Ge2O6Sn3Zn (P4mm, No. 99) was studied in r2SCAN+rVV10, where its hole mass (harmonic mean over directions) equals 1.262 m_e. TiNbO4 (I-4m2) (on the lattice of HfNbO4) was studied in DFT-PBEsol, where its calculated band gap equals 0.00 eV.